First-principles data

## CuNiSbS3 (space group P212121)
PBEsol results
atomic volume: 17.8 Å^3/atom

## (0 1 0)-oriented Zn₂SnAs₃ surface (space group Cc), 12.2 Å thin film
r2SCAN results
surface energy per unit area: 0.71 J/m^2

## CuCd₂GaS₄ (space group I4̄2m)
PET-OMat-S (machine-learned potential) results
K0: 62 GPa

## Pd₂Co₂Ni₂Si₂Ge (space group Pm)
SevenNet-0 (machine-learned potential) results
K0: 187 GPa

## ordered Hf₀.₅Zr₀.₅SSe (space group C2/m), sheet, 2-layer slab
HSE06+D3(BJ) results
calculated smallest direct gap: 1.508 eV
hole effective mass mh* harmonically averaged over directions: 0.233 m_e

## K2AgVSe4 (space group Fddd), As substituting for Se, 1 in 16
r2SCAN+rVV10 results
M_tot per cell: 1 Bohr magnetons
largest local spin magnetic moment μ_spin: 0.310 Bohr magnetons

## HfTi₃VN₅ (space group R3m), Fe dopant on a vanadium site (Fe_V), 1 in every 4 substituted
r2SCAN+rVV10 results
remark: doubtful: the cells may be in different spin or electronic states, so their differences needn't come from the stated change
ΔE_sub: 1.50 eV

## Sr2TaN3 (space group C2/c), (001) surface, 12.5 Å film
HSE06 results
mean nearest-neighbour distance: 2.123 Å
slab thickness d between the centres of the outermost atoms: 11.28 Å
min. internuclear distance: 1.863 Å

## CsHgAlF6 (space group P312), neutral F vacancy, 27-atom cell
HSE06 results
calculated largest energy gap near the Fermi level: 2.695 eV
calculated ε(lowest unoccupied) − ε(highest occupied): 1.563 eV
M_tot per cell: 1 Bohr magnetons
largest local spin magnetic moment μ_spin: 0.321 Bohr magnetons

## (1 0 0)-oriented BaSr₂O₃ surface (space group Immm), 9.2 Å thin film
r2SCAN+D4 results
ionization energy: 2.96 eV

## Sr5MgSn2O (space group Cm)
r2SCAN results
heat of formation: -1.05 eV/atom

## Sr₂SnSb₂ (space group P4/mbm), neutral interstitial H atom (Hᵢ), 30-atom supercell, referenced to the pure elements
SCAN results
remark: doubtful: it includes the strain energy of another functional's geometry
ΔEf: 0.18 eV